- C6H10MnN8O (P-1): r2SCAN+rVV10 elastic constant (C11) 28.6 GPa, elastic constant (C12) 20.3 GPa, elastic constant (C13) 6.5 GPa, elastic constant (C22) 32.2 GPa, elastic constant (C23) 10.6 GPa, elastic constant (C33) 43.4 GPa